Simulation summary

Calculations on Ag$_{2}$(NO$_{3}$)Cl [Pnma] with r²SCAN yield a band-gap shift per unit pressure of -69.4 meV/GPa, a calculated dE_g/d ln V of 2.69 eV and a bulk modulus under hydrostatic loading of 38.8 GPa.
Calculations on C$_{4}$H$_{9}$CdCl$_{3}$N$_{2}$O [P2$_{1}$/c] with r²SCAN+rVV10 yield a band-gap shift per unit pressure of 7.0 meV/GPa, a calculated dE_g/d ln V of -0.11 eV, a calculated slope of the minimum direct gap vs. ln(V/V$_{0}$) of -1.42 eV and a bulk modulus under hydrostatic loading of 15.1 GPa.
With r²SCAN+rVV10, we obtain for K$_{2}$CuVS$_{4}$ [Fddd] a band-gap shift per unit pressure of -1.1 meV/GPa, a calculated dE_g/d ln V of 0.03 eV, a calculated slope of the minimum direct gap vs. ln(V/V$_{0}$) of -0.10 eV and a bulk modulus under hydrostatic loading of 24.4 GPa.
With r²SCAN, we obtain for half-Heusler ZrPtPb a band-gap shift per unit pressure of 7.7 meV/GPa, a calculated dE_g/d ln V of -1.03 eV and a bulk modulus under hydrostatic loading of 134 GPa.
With r²SCAN, we obtain for Sc$_{2}$O$_{2}$Se [I4/mmm] a band-gap shift per unit pressure of 15.3 meV/GPa, a calculated dE_g/d ln V of -1.60 eV, a calculated slope of the minimum direct gap vs. ln(V/V$_{0}$) of -1.65 eV and a bulk modulus under hydrostatic loading of 105 GPa.
Calculations on CoFeSb$_{4}$O$_{12}$ [Cmmm] with r²SCAN+U yield a band-gap shift per unit pressure of 28.0 meV/GPa, a calculated dE_g/d ln V of -5.43 eV, a slope of ln(magnetic moment) vs. ln(volume) of 0.05 and a bulk modulus under hydrostatic loading of 194 GPa.
Calculations on Al₂SnOCl₆ [P2₁/c] with r²SCAN+rVV10 yield a band-gap shift per unit pressure of -31.4 meV/GPa, a calculated dE_g/d ln V of 0.38 eV and a bulk modulus under hydrostatic loading of 12.1 GPa.
With r²SCAN, we obtain for AuRhO$_{2}$ [P6$_{3}$/mmc] a band-gap shift per unit pressure of 1.9 meV/GPa, a calculated dE_g/d ln V of -0.34 eV, a calculated slope of the minimum direct gap vs. ln(V/V$_{0}$) of -0.79 eV and a bulk modulus under hydrostatic loading of 182 GPa.
Calculations on InTeSe [P2$_{1}$/c] with r²SCAN+rVV10 yield a band-gap shift per unit pressure of -79.6 meV/GPa, a calculated dE_g/d ln V of 1.56 eV, a calculated slope of the minimum direct gap vs. ln(V/V$_{0}$) of 1.16 eV and a bulk modulus under hydrostatic loading of 19.6 GPa.
With r²SCAN, we obtain for TaRhSn [F-43m] a band-gap shift per unit pressure of 5.4 meV/GPa, a calculated dE_g/d ln V of -0.98 eV, a calculated slope of the minimum direct gap vs. ln(V/V$_{0}$) of -0.46 eV and a bulk modulus under hydrostatic loading of 181 GPa.
With r²SCAN+U+rVV10, we obtain for Fe(CO$_{3}$)(O$_{2}$) [P1] a band-gap shift per unit pressure of 11.2 meV/GPa, a calculated dE_g/d ln V of -0.65 eV, a calculated slope of the minimum direct gap vs. ln(V/V$_{0}$) of -0.97 eV, a slope of ln(magnetic moment) vs. ln(volume) of 0.03 and a bulk modulus under hydrostatic loading of 58.2 GPa.
Calculations on Mn(BH4)2 [I41/acd] with r²SCAN yield a band-gap shift per unit pressure of -105 meV/GPa, a calculated dE_g/d ln V of 3.09 eV, a calculated slope of the minimum direct gap vs. ln(V/V$_{0}$) of 3.04 eV, a slope of ln(magnetic moment) vs. ln(volume) of 0.08 and a bulk modulus under hydrostatic loading of 29.4 GPa.